Compound	Case	Theory	Remark	Result
transition state for the gas-phase ligand-exchange reaction MoCl₅ + SiH(CH₃)₃ → MoHCl₄ + SiCl(CH₃)₃	doublet path	ωB97X-D3(BJ)	-	absolute frequency of the imaginary mode 140 1/cm; internuclear distance R(Mo–Si) of the additional bond between the two reactant fragments 3.23 Å; Mayer bond order (MBO) of the additional Mo–Si bond linking the reactants 0.19; Σq_Hirshfeld (atoms of reactant 1) -0.15 e; total spin population on the atoms of the first reactant 1.01
transition state of the gas-phase ligand exchange Cu(iPr-amd) + AlH(CH3)2 → CuH + Al(iPr-amd)(CH3)2	singlet path, step 2 of 2; iPr-amd: N,N'-diisopropylacetamidinate	ωB97X-D3(BJ)	-	absolute frequency of the imaginary mode 87 1/cm; internuclear distance R(Cu–Al) of the additional bond between the two reactant fragments 2.56 Å; Mayer bond order (MBO) of the additional Cu–Al bond linking the reactants 0.21; Σq_Hirshfeld (atoms of reactant 1) 0.24 e
first-order saddle point on the gas-phase protolysis pathway from SiCl(CH₃)₃ + HCOOH to Si(CH₃)₃(OCHO) + HCl	singlet path	ωB97X-D3(BJ)	-	absolute frequency of the imaginary mode 165 1/cm; Σq_Hirshfeld (atoms of reactant 1) -0.15 e
transition state of the gas-phase reaction HfCpCl3 + Si(OH)(NH2)3 → Hf(OSi(NH2)3)Cl3 + CpH	singlet path; second reactant: a molecular model of a silanol on nitride; surface modeled: silicon nitride	ωB97X-D3(BJ)	another of the model's groups binds in the highest saddle, which may lie too low	absolute frequency of the imaginary mode 1326 1/cm; internuclear distance R(Hf–N) of the additional bond between the two reactant fragments 2.40 Å; Mayer bond order (MBO) of the additional Hf–N bond linking the reactants 0.44; Σq_Hirshfeld (atoms of reactant 1) -0.17 e
the transition state of the gas-phase insertion SiF4 + SiCl2 → SiCl2FSiF3	singlet path	ωB97X-D3(BJ)	-	absolute frequency of the imaginary mode 193 1/cm; Σq_Hirshfeld (atoms of reactant 1) -0.14 e
transition state of the gas-phase reaction Hf(CH3O)(MeCp)2(CH3) + Si(NH2)4 → Hf(MeCp)2(CH3)(NH2) + Si(NH2)3(OCH3)	singlet path, step 2 of 2; second reactant: a molecular model of an amino group; surface modeled: silicon nitride	ωB97X-D3(BJ)	-	absolute frequency of the imaginary mode 125 1/cm; Σq_Hirshfeld (atoms of reactant 1) 0.09 e
transition state for the gas-phase ligand-exchange reaction IrH(CO)₄ + Al(CH₃)₃ → Ir(CH₃)(CO)₄ + AlH(CH₃)₂	singlet path	ωB97X-D3(BJ)	-	absolute frequency of the imaginary mode 275 1/cm; Σq_Hirshfeld (atoms of reactant 1) 0.38 e
activated complex in the gas-phase addition reaction between WOCl₄ and N₂H₄ that gives W(NH₂NH)(OH)Cl₄	singlet path	ωB97X-D3(BJ)	-	absolute frequency of the imaginary mode 1656 1/cm; Σq_Hirshfeld (atoms of reactant 1) -0.42 e
the transition state of the gas-phase ligand exchange Rh(cod)Cp + AlH3 → RhH(cod) + AlH2Cp	singlet path, step 1 of 2; cod: 1,5-cyclooctadiene	ωB97X-D3(BJ)	-	absolute frequency of the imaginary mode 223 1/cm; internuclear distance R(Rh–Al) of the additional bond between the two reactant fragments 2.97 Å; Mayer bond order (MBO) of the additional Rh–Al bond linking the reactants 0.19; Σq_Hirshfeld (atoms of reactant 1) 0.28 e
transition state of the gas-phase protolysis CoCp2 + HCOOH → Co(HCOO)Cp + CpH	quartet path	ωB97X-D3(BJ)	-	absolute frequency of the imaginary mode 1091 1/cm; Σq_Hirshfeld (atoms of reactant 1) 0.14 e; total spin population on the atoms of the first reactant 2.94
the transition state of the gas-phase oxidative addition RuH2(PF3)3 + H2 → RuH4(PF3)3	singlet path, step 2 of 2	ωB97X-D3(BJ)	-	absolute frequency of the imaginary mode 53 1/cm; Σq_Hirshfeld (atoms of reactant 1) 0.09 e
transition state of the gas-phase ligand exchange Pt(MeCp)(CH3)3 + Al(CH3)2Cl → Pt(MeCp)(CH3)2Cl + Al(CH3)3	singlet path, step 1 of 2	ωB97X-D3(BJ)	-	absolute frequency of the imaginary mode 97 1/cm; Σq_Hirshfeld (atoms of reactant 1) 0.15 e
the transition state of the gas-phase protolysis Zn(C2H5)2 + HCOOH → Zn(C2H5)(HCOO) + C2H6	singlet path	ωB97X-D3(BJ)	-	absolute frequency of the imaginary mode 1088 1/cm; Σq_Hirshfeld (atoms of reactant 1) 0.11 e
transition state of the gas-phase abstraction Cu(iPr-amd) + Cl → Cu(CH3CH(CH3)NC(CH3)NC(CH3)CH3) + HCl	doublet path; iPr-amd: N,N'-diisopropylacetamidinate	ωB97X-D3(BJ)	-	absolute frequency of the imaginary mode 359 1/cm; internuclear distance R(Cu–Cl) of the additional bond between the two reactant fragments 2.29 Å; Mayer bond order (MBO) of the additional Cu–Cl bond linking the reactants 0.48; Σq_Hirshfeld (atoms of reactant 1) 0.03 e; total spin population on the atoms of the first reactant 0.95
transition state of the gas-phase silylation Co(tmeda)Cl2 + Si2H6 → Co(tmeda)(SiH3)Cl + SiH3Cl	quartet path; tmeda: tetramethylethylenediamine	ωB97X-D3(BJ)	-	absolute frequency of the imaginary mode 208 1/cm; internuclear distance R(Co–Si) of the additional bond between the two reactant fragments 2.46 Å; Mayer bond order (MBO) of the additional Co–Si bond linking the reactants 0.39; internuclear distance R(Co–H) of the additional bond between the two reactant fragments 1.93 Å; Mayer bond order (MBO) of the additional Co–H bond linking the reactants 0.19; Σq_Hirshfeld (atoms of reactant 1) 0.12 e
first-order saddle point on the gas-phase protolysis pathway from Ir(CH₂CHCH₂)(CO)₃ + HI to IrI(CO)₃ + CH₃CHCH₂	singlet path	ωB97X-D3(BJ)	-	absolute frequency of the imaginary mode 191 1/cm; Σq_Hirshfeld (atoms of reactant 1) -0.05 e
the transition state of the gas-phase abstraction Al(CH3)2Cl + H → Al(CH3)2 + HCl	doublet path	ωB97X-D3(BJ)	-	absolute frequency of the imaginary mode 276 1/cm; internuclear distance R(Al–H) of the additional bond between the two reactant fragments 2.20 Å; Mayer bond order (MBO) of the additional Al–H bond linking the reactants 0.21; Σq_Hirshfeld (atoms of reactant 1) -0.08 e; total spin population on the atoms of the first reactant 0.90
transition state of the gas-phase reaction HF + SiH3OSiOSiH3 → SiHF(OSiH3)2	singlet path; second reactant: a molecular model of a twofold Si, which is a silylene; surface modeled: silica	ωB97X-D3(BJ)	-	absolute frequency of the imaginary mode 1284 1/cm; Σq_Hirshfeld (atoms of reactant 1) -0.07 e
activated complex in the gas-phase reaction between MoOF₄ and SiH(OSiH₃)₃ yielding MoH(O)F₃ and SiF(OSiH₃)₃	singlet path; second reactant: a molecular model of a hydride; surface modeled: silica	ωB97X-V	-	absolute frequency of the imaginary mode 144 1/cm; internuclear distance R(Mo–Si) of the additional bond between the two reactant fragments 3.05 Å; Mayer bond order (MBO) of the additional Mo–Si bond linking the reactants 0.23; Σq_Hirshfeld (atoms of reactant 1) 0.03 e
transition state for the insertion reaction AlF₃ + SiH₂ → Al(SiH₂F)F₂ in the gas phase	singlet path, step 2 of 2	ωB97X-D3(BJ)	-	absolute frequency of the imaginary mode 104 1/cm; Σq_Hirshfeld (atoms of reactant 1) -0.16 e
transition structure for gas-phase silyl-group transfer between Al(CH₃)₂Cl and SiH₂Cl₂ to form Al(SiHCl₂)(CH₃)Cl and CH₄	singlet path	ωB97X-D3(BJ)	-	absolute frequency of the imaginary mode 1382 1/cm; internuclear distance R(Al–H) of the additional bond between the two reactant fragments 1.65 Å; Mayer bond order (MBO) of the additional Al–H bond linking the reactants 0.29; Σq_Hirshfeld (atoms of reactant 1) 0.04 e
transition state for the gas-phase abstraction reaction SiH(CH₃)₃ + H → Si(CH₃)₃ + H₂	doublet path	ωB97X-D3(BJ)	-	absolute frequency of the imaginary mode 959 1/cm; Σq_Hirshfeld (atoms of reactant 1) 0.07 e; total spin population on the atoms of the first reactant 0.42
transition state of the gas-phase reaction Si(CH3)3(NHSi(CH3)3) + SiF(OSiH3)3 → SiF(CH3)3 + Si(CH3)3(NHSi(OSiH3)3)	singlet path; second reactant: a molecular model of a fluoride; surface modeled: silica	ωB97X-D3(BJ)	-	absolute frequency of the imaginary mode 112 1/cm; Σq_Hirshfeld (atoms of reactant 1) 0.17 e
abstraction saddle point of the gas-phase reaction SiH₂I₂ + SiH₃ → SiH₂I + SiH₃I	doublet path	ωB97X-D3(BJ)	-	absolute frequency of the imaginary mode 119 1/cm; Si-Si bond length, additional bond between the reaction partners 2.49 Å; MBO(Si–Si) for the extra bond between the two reactants 0.62; Σq_Hirshfeld (atoms of reactant 1) -0.04 e; total spin population on the atoms of the first reactant 0.77